[PBEsol molecular dynamics] Cl-terminated Si(100)-(2×1) (one Cl per dimer atom), one impact of a neutral 50 eV Ar atom, incident at 55° from the normal, on a line that passes 0.91 Å from Cl 1.9 Å above the top and 1.65 Å from Si 1.2 Å below the top, slab at 0 K (remark: not checked against measurements; one trajectory, not a mean): greatest depth of the Ar (below the host's highest atom, negative above it) = 0.66 Å, greatest recoil energy of any of the slab's atoms = 18.04 eV